First-principles data

We ran SOGGA on orthorhombic Ta₂AlW₆Ti₃ (space group Imm2) and found that its density of states within about 0.4 eV of the Fermi level is 0.927 states/eV per atom and its energy of mixing from TaW2Ti and AlW2Ti in the Imm2 structure is 28.34 meV/atom.

We ran LDA on TaSnSe2 (space group P-6m2) and found that its density of states within about 0.4 eV of the Fermi level is 0.399 states/eV per atom.

When monoclinic In₂CuGa₃O₆ (space group C2/m) (under biaxial strain of +3% in the (001) plane) is calculated with LDA, the density of states within about 0.4 eV of the Fermi level is 0.214 states/eV per atom.

When hexagonal ordered Ti₀.₇₅Hf₀.₂₅ (space group P6₃/mmc) is calculated with GGA-PBEsol, the density of states within about 0.4 eV of the Fermi level is 1.249 states/eV per atom and the highest zone-centre vibration of the computed cell is 236.1 cm⁻¹.